When NaIO3 (Pnma) (temperature: 300) is calculated with Boltzmann equation in r2SCAN, the average lattice thermal conductivity at room temperature (r2SCAN) is 1.57 W m⁻¹ K⁻¹, the r2SCAN BTE phonon thermal conductivity κ_ph in the direction of poorest heat conduction at room temperature is 1.49 W m⁻¹ K⁻¹, the lattice thermal conductivity anisotropy ratio κ_max/κ_min at room temperature (BTE, r2SCAN) is 1.14, the average relative linewidth ⟨Γ/ω⟩ at room temperature from the r2SCAN phonon Boltzmann equation is 4.20 % and the off-diagonal share of the lattice thermal conductivity at room temperature from r2SCAN Boltzmann transport is 19.00 %.